PBE0 gives Al on Hf's site next to Si on Hf's site in monoclinic HfO2 (P21/c) an E_bind (positive = bound) for (Al(Hf)–Si(Hf))^{0} formed from Al(Hf)^{0} + Si(Hf)^{0} of 0.99 eV and an E_bind (positive = bound) for (Al(Hf)–Si(Hf))^{-1} formed from Al(Hf)^{-1} + Si(Hf)^{0} of 0.84 eV.

r²SCAN with HSE06 band edges predicts that chlorine substituting for oxygen in Li8Ta2O9 (P-1, #2) (crystallographic site 2i, (x, y, z) = (0.42, 0.36, 0.06)) (remark: further charges may be stable) has a 0–0 transition energy for hole capture starting from charge state 0 of 4.53 eV, a dFC (hole capture, initial charge state 0) of 1.03 eV, a mean phonon energy of the q → q + 1 hole-capture transition with q = 0 of 88 meV, a lower bound on the electron–phonon coupling strength (Huang–Rhys S) for hole capture at defect charge 0 of 11.7, a classical barrier ΔEb for non-radiative hole capture in the 0 charge state of 3.00 eV and a luminescence peak if a centre of charge 0 captures a hole radiatively of 3.51 eV.

r²SCAN+rVV10 predicts that a random alloy of AgInTe1.5Se0.5 (I-42d) has a ΔE_mix of 6.6 meV atom⁻¹, an enthalpic interaction parameter of 0.070 eV per shared site, a density ρ of 5.91 g/cm³ and a relative volume deviation from Vegard's law of -0.1 %.

r²SCAN with HSE06 band edges gives a missing gallium atom in Y4Ga2O9 (P21/c, #14) (Wyck. 4e, frac. coords [0.09, 0.67, 0.39]) (remark: further charges may be stable) a number of unpaired electrons per defect of charge -3 of 0.00.

r²SCAN+rVV10 with HSE06 band edges predicts that nitrogen substituting for carbon in C22H14 (P21, #4) (Wyckoff position 2a at (0.4, 0.46, 0.58), chemical potentials set by the host's decomposition phases) has a formation energy in the +1 charge state with the Fermi level at the valence band maximum of 0.21 eV and a formation energy in the 0 charge state with the Fermi level at the valence band maximum of 1.40 eV.

DFT-HSE06 gives a defect pair of a nitrogen self-interstitial and yttrium substituting for aluminum in AlN an acceptor ionization energy (0/−1) of 2.62 eV, a transition level ε(0/−1) measured down from the CBM of 2.98 eV, a transition level ε(−1/−3) measured from the VBM of 4.83 eV and a transition level ε(−1/−3) measured down from the CBM of 0.77 eV.

r²SCAN+rVV10 with HSE06 band edges gives F on Se's site in Cd4SeS3 (Pmn21) (in the growth that favours it most) a formation energy with the Fermi level at midgap of 0.57 eV.

DFT-HSE06 gives a defect pair of interstitial copper and gallium substituting for aluminum in alpha-Al2O3 a metastable transition level ε(+1/0) measured from the VBM of 6.55 eV and a metastable donor ionization energy (+1/0) of 1.55 eV.

r²SCAN+rVV10 predicts that Sb and Sn on each other's sites in SrSn3Sb4 (Pnma) (charge: 0) has a formation energy of a close antisite pair of 0.03 eV.

DFT-r2SCAN gives a (1 0 0)-oriented surface of Y2P4O13 (C2221, #20) (top layer half a plane of O, then 2 O (out of PO2), half a plane of Y2P2O4, P (out of PO2), half a plane of O and O, from the bulk band edges) a valence band maximum below the vacuum level of 8.56 eV.

r²SCAN+rVV10 gives a (0 1 1)-oriented surface of SrLaAgSeS2 (Cmcm, #63) (top layer Ag, then S, from the bulk band edges) an electron affinity of 3.93 eV.

DFT-HSE06 gives tellurium substituting for bismuth in trigonal Mg3Bi2 a transition level ε(+1/0) measured from the VBM of 0.24 eV and a donor ionization energy (+1/0) of 0.00 eV.